Calculated properties

| compound | system | theory | remark | result |
|---|---|---|---|---|
| isolated neutral Be–Na diatomic system | lowest state found, referenced to the free atoms | scalar-relativistic PBE0 | not checked against measurements | interaction energy (0.25 Å apart) 708.3 eV; interaction energy (0.3 Å apart) 497.9 eV; interaction energy (0.35 Å apart) 371.8 eV; interaction energy (0.4 Å apart) 280.9 eV; interaction energy (0.45 Å apart) 211.3 eV; interaction energy (0.5 Å apart) 159.1 eV |
| isolated neutral C–Cs diatomic system | lowest state found, referenced to the free atoms | scalar-relativistic ωB97M-V | not checked against measurements | interaction energy (1 Å apart) 69.84 eV; interaction energy (1.1 Å apart) 44.73 eV; interaction energy (1.2 Å apart) 28.31 eV; interaction energy (1.3 Å apart) 17.79 eV; interaction energy (1.4 Å apart) 11.10 eV; interaction energy (1.5 Å apart) 6.850 eV |
| neutral Hf atom interacting with a second neutral Hf atom in vacuum | lowest state found, referenced to the free atoms | scalar-relativistic Hartree-Fock | not checked against measurements | interaction energy (0.4 Å apart) 9844.9 eV; interaction energy (0.45 Å apart) 6833.9 eV; interaction energy (0.5 Å apart) 4834.5 eV; interaction energy (0.6 Å apart) 2472.3 eV; interaction energy (0.7 Å apart) 1318.2 eV; interaction energy (0.8 Å apart) 744.5 eV |
| isolated neutral He–Sb diatomic system | lowest state found, referenced to the free atoms | scalar-relativistic Hartree-Fock | not checked against measurements | interaction energy (0.1 Å apart) 6849.2 eV; interaction energy (0.125 Å apart) 4731.0 eV; interaction energy (0.15 Å apart) 3451.5 eV; interaction energy (0.2 Å apart) 2060.1 eV; interaction energy (0.25 Å apart) 1334.5 eV; interaction energy (0.3 Å apart) 894.9 eV |
| isolated neutral Be–Ir diatomic system | lowest state found, referenced to the free atoms | scalar-relativistic CCSD(T) | not checked against measurements | interaction energy (0.45 Å apart) 669.6 eV; interaction energy (0.5 Å apart) 487.8 eV; interaction energy (0.6 Å apart) 273.3 eV |
| isolated neutral Al–Os diatomic system | lowest state found, referenced to the free atoms | scalar-relativistic ωB97M-V | not checked against measurements; lacks spin-orbit coupling, which matters here | interaction energy (1.5 Å apart) 11.04 eV; interaction energy (1.6 Å apart) 6.148 eV; interaction energy (1.8 Å apart) 0.545 eV; interaction energy (2 Å apart) -1.599 eV; interaction energy (2.2 Å apart) -2.270 eV |
| an isolated pair of neutral W and Tl atoms | lowest electronic state found, relative to the separate atoms | scalar-relativistic MP2 | not checked against measurements; lacks spin-orbit coupling, which matters here | interaction energy (1.2 Å apart) 139.5 eV; interaction energy (1.3 Å apart) 92.32 eV; interaction energy (1.6 Å apart) 27.10 eV; interaction energy (1.8 Å apart) 11.39 eV; interaction energy (2.2 Å apart) 0.929 eV; interaction energy (2.4 Å apart) -1.130 eV |
| isolated neutral Br–Re diatomic system | lowest state found, referenced to the free atoms | scalar-relativistic PBE0 | not checked against measurements; lacks spin-orbit coupling, which matters here | interaction energy (1.8 Å apart) 2.700 eV; interaction energy (2 Å apart) -1.248 eV; interaction energy (2.2 Å apart) -2.530 eV |
| an isolated pair of neutral Ne and Nb atoms | lowest electronic state found, relative to the separate atoms | scalar-relativistic ωB97M-V | not checked against measurements | interaction energy (0.5 Å apart) 843.4 eV; interaction energy (0.6 Å apart) 471.9 eV; interaction energy (0.7 Å apart) 268.3 eV; interaction energy (0.8 Å apart) 160.4 eV; interaction energy (0.9 Å apart) 101.3 eV; interaction energy (1 Å apart) 66.39 eV |
| isolated neutral Br–W diatomic system | lowest state found, referenced to the free atoms | scalar-relativistic CCSD(T) | not checked against measurements; lacks spin-orbit coupling, which matters here | interaction energy (1.1 Å apart) 133.5 eV; interaction energy (1.2 Å apart) 86.79 eV; interaction energy (1.3 Å apart) 55.45 eV; interaction energy (1.4 Å apart) 35.15 eV; interaction energy (1.5 Å apart) 21.84 eV; interaction energy (1.6 Å apart) 12.79 eV |
| isolated neutral Na–Os diatomic system | lowest state found, referenced to the free atoms | scalar-relativistic ωB97M-V | not checked against measurements | interaction energy (0.25 Å apart) 7966.3 eV; interaction energy (0.3 Å apart) 5074.5 eV; interaction energy (0.35 Å apart) 3387.5 eV; interaction energy (0.4 Å apart) 2356.3 eV; interaction energy (0.45 Å apart) 1686.1 eV; interaction energy (0.5 Å apart) 1224.7 eV |
| isolated neutral Cu–Ba diatomic system | lowest state found, referenced to the free atoms | scalar-relativistic PBE0 | not checked against measurements | interaction energy (0.7 Å apart) 737.4 eV; interaction energy (0.8 Å apart) 439.1 eV; interaction energy (0.9 Å apart) 262.2 eV; interaction energy (1 Å apart) 159.6 eV; interaction energy (1.1 Å apart) 99.73 eV; interaction energy (1.2 Å apart) 63.73 eV |
| an isolated pair of neutral O and Bi atoms | lowest electronic state found, relative to the separate atoms | scalar-relativistic r2SCAN | not checked against measurements; lacks spin-orbit coupling, which matters here | interaction energy (1.5 Å apart) 2.206 eV; interaction energy (1.6 Å apart) -0.892 eV; interaction energy (1.8 Å apart) -3.381 eV |
| isolated neutral H–Cs diatomic system | lowest state found, referenced to the free atoms | scalar-relativistic MP2 | not checked against measurements | interaction energy (0.05 Å apart) 10209.3 eV; interaction energy (0.07 Å apart) 6371.5 eV; interaction energy (0.1 Å apart) 3698.8 eV; interaction energy (0.125 Å apart) 2567.0 eV; interaction energy (0.15 Å apart) 1885.1 eV; interaction energy (0.2 Å apart) 1135.0 eV |
| an isolated pair of neutral Na and Cs atoms | lowest electronic state found, relative to the separate atoms | scalar-relativistic r2SCAN | not checked against measurements | interaction energy (0.6 Å apart) 683.4 eV; interaction energy (0.7 Å apart) 424.0 eV; interaction energy (0.8 Å apart) 263.2 eV; interaction energy (0.9 Å apart) 166.6 eV; interaction energy (1 Å apart) 109.4 eV; interaction energy (1.1 Å apart) 74.81 eV |
| isolated neutral Pd–Xe diatomic system | lowest state found, referenced to the free atoms | scalar-relativistic r2SCAN | not checked against measurements | interaction energy (0.35 Å apart) 9181.7 eV; interaction energy (0.4 Å apart) 6371.5 eV; interaction energy (0.45 Å apart) 4618.1 eV; interaction energy (0.5 Å apart) 3430.8 eV; interaction energy (0.6 Å apart) 1946.7 eV; interaction energy (0.7 Å apart) 1129.1 eV |
| isolated neutral As–Ba diatomic system | lowest state found, referenced to the free atoms | scalar-relativistic CCSD(T) | not checked against measurements | interaction energy (2.4 Å apart) -0.692 eV |
| an isolated pair of neutral Ca and Kr atoms | lowest electronic state found, relative to the separate atoms | scalar-relativistic ωB97M-V | not checked against measurements | interaction energy (2 Å apart) 4.857 eV; interaction energy (2.2 Å apart) 2.549 eV; interaction energy (2.4 Å apart) 1.401 eV; interaction energy (2.6 Å apart) 0.825 eV; interaction energy (2.8 Å apart) 0.519 eV; interaction energy (3 Å apart) 0.339 eV |
| isolated neutral Li–Ag diatomic system | lowest state found, referenced to the free atoms | scalar-relativistic MP2 | not checked against measurements | interaction energy (0.8 Å apart) 68.77 eV; interaction energy (0.9 Å apart) 42.95 eV; interaction energy (1 Å apart) 26.82 eV; interaction energy (1.1 Å apart) 16.76 eV; interaction energy (1.2 Å apart) 10.46 eV; interaction energy (1.3 Å apart) 6.421 eV |
| an isolated pair of neutral Ge and Nb atoms | lowest electronic state found, relative to the separate atoms | scalar-relativistic LDA | not checked against measurements | interaction energy (2.2 Å apart) -3.459 eV |
| an isolated pair of neutral N and Zr atoms | lowest electronic state found, relative to the separate atoms | scalar-relativistic CCSD(T) | not checked against measurements | interaction energy (0.7 Å apart) 202.5 eV; interaction energy (0.9 Å apart) 65.31 eV; interaction energy (1 Å apart) 35.15 eV; interaction energy (1.1 Å apart) 17.59 eV; interaction energy (1.2 Å apart) 7.227 eV; interaction energy (1.3 Å apart) 1.050 eV |
| isolated neutral F–Mo diatomic system | lowest state found, referenced to the free atoms | scalar-relativistic CCSD(T) | not checked against measurements | interaction energy (0.7 Å apart) 234.1 eV; interaction energy (0.8 Å apart) 132.1 eV; interaction energy (0.9 Å apart) 76.81 eV; interaction energy (1 Å apart) 45.57 eV; interaction energy (1.1 Å apart) 26.56 eV; interaction energy (1.2 Å apart) 14.56 eV |
| isolated neutral Sc–Co diatomic system | lowest state found, referenced to the free atoms | scalar-relativistic CCSD(T) | not checked against measurements | interaction energy (0.5 Å apart) 1047.8 eV; interaction energy (0.6 Å apart) 535.9 eV; interaction energy (0.7 Å apart) 284.4 eV; interaction energy (0.8 Å apart) 159.0 eV; interaction energy (0.9 Å apart) 92.40 eV; interaction energy (1 Å apart) 54.01 eV |
| isolated neutral Fe–Co diatomic system | lowest state found, referenced to the free atoms | scalar-relativistic PBE0 | not checked against measurements | interaction energy (0.6 Å apart) 574.0 eV; interaction energy (0.7 Å apart) 312.7 eV; interaction energy (0.8 Å apart) 179.2 eV; interaction energy (0.9 Å apart) 103.8 eV; interaction energy (1 Å apart) 59.77 eV; interaction energy (1.1 Å apart) 34.54 eV |